Calculated properties

- BaTl2Cr2O8 [R-3m], neutral O interstitial, 26-atom cell: hybrid DFT (HSE06) (remark: doubtful) theoretical widest band gap in the vicinity of the Fermi level 1.837 eV
- Be2Ru [P63/mmc]: hybrid DFT (HSE06) density of electronic states g(E) within roughly 0.4 eV on either side of the Fermi level 0.462 states/eV per atom
- ZrTeSe4 [P2/m], sheet, 2 layers: r2SCAN+D3(BJ) cleavage energy Ecl 0.33 J m⁻²
- Ba2SrMg [P4mm]: r2SCAN+SOC (remark: doubtful: it includes the strain energy of another functional's geometry) formation energy from the elements -0.01 eV atom⁻¹
- HfIrAl2 [Cmcm], (010) surface, 4.8 Å film: hybrid DFT (HSE06) work function 4.29 eV
- Co2Ni [I4/mmm], (110) surface, 6.9 Å film: DFT (PBEsol) work function 4.85 eV
- Mg2Zn3Al2 [C2/m], (010)-oriented surface, d_slab = 10.2 Å: r2SCAN+D4 theoretical energy band gap 0.00 eV
- RhBi2 [P21/c], (001) surface, 12.3 Å film: hybrid DFT (HSE06) theoretical energy band gap 0.00 eV; vs measured: bulk RhBi2 (phase not stated): band gap = 0 eV (a metal, no gap)
- Pb3SnSe4 [I4/mmm], (100) surface, 6.1 Å film: hybrid DFT (HSE06) theoretical Eg^dir 1.667 eV
- Mn2Pt10AsP [I4/mmm]: DFT (LDA) magnetocrystalline anisotropy K per atom (K > 0 for an easy axis) -0.226 meV per atom, magnetocrystalline anisotropy energy density (positive for an easy axis) -2.440 MJ/m³, element-resolved orbital moment for the most magnetic element 0.037 μ_B, E_mix (ref. MnPt5P and MnPt5As, both P4/mmm) 7.434 meV per atom, Voigt-Reuss-Hill Poisson ratio ν_VRH 0.347, vL (polycrystal) 4.581 km s⁻¹
- HfSnS4 [C2/m], V_Hf^×, 36-atom cell, μi = μi(pure element): HSE06+D3(BJ) (remark: doubtful: it includes the strain energy of another functional's geometry) formation energy 7.70 eV
- As2SSe2 [C2/m]: HSE06+D3(BJ) median of the energy distribution of optical transitions 2.727 eV
- Ta3Mo5 [I4mm], V_Mo^× (site 4 of 4), supercell size: 32 atoms: hybrid DFT (HSE06) density of electronic states g(E) within roughly 0.4 eV on either side of the Fermi level 0.536 states/eV per atom
- CsAsF4 [C2]: DFT (PBEsol) Debye temperature (elastic) 116.2 K
- RbAlPH [P63mc], (11-20)-oriented surface, d_slab = 9.9 Å: r2SCAN+rVV10 ionisation energy 3.55 eV
- TiMnFePt [F-43m], (110)-oriented surface, d_slab = 8.5 Å: DFT (PBEsol) (remark: doubtful) magnetic moment 1.12 Bohr magnetons per atom
- LaPtCu4 [F-43m], V_La^×, 24-atom cell, μi = μi(pure element): PET-OMat-S (machine-learned potential) formation energy 3.54 eV
- Ni8ZnSi2 [Immm], (010)-oriented surface, d_slab = 9.3 Å: DFT (PBEsol) density of electronic states g(E) within roughly 0.2 eV on either side of the Fermi level 0.965 states/eV per atom
- BaCrO4 [I41/amd], (100)-oriented surface, d_slab = 7.8 Å: hybrid DFT (HSE06) ⟨dNN⟩ 1.807 Å, slab thickness d between the centres of the outermost atoms 6.468 Å, minimum atomic pair distance r_min 1.602 Å
- YSc4 [I4/m], (110)-oriented surface, d_slab = 10.4 Å: hybrid DFT (HSE06) work function 3.07 eV
- Co5Ni [P-62m], (10-10)-oriented surface, d_slab = 7.4 Å: BEEF-vdW theoretical energy band gap 0.00 eV
- MgNb2Ir2 [P4/mbm], (100) surface, 15.3 Å film: HSEsol theoretical energy band gap 0.00 eV
- Ti2SnN [R3m]: hybrid DFT (HSE06) (remark: doubtful: it includes the strain energy of another functional's geometry) formation energy from the elements -1.10 eV atom⁻¹
- MnGeS4 [C2/m]: DFT (r2SCAN) density of electronic states g(E) within roughly 0.2 eV on either side of the Fermi level 0.117 states/eV per atom, electron spin polarization in an energy window around EF 15.88 %, largest atomic spin magnetic moment 3.115 μ_B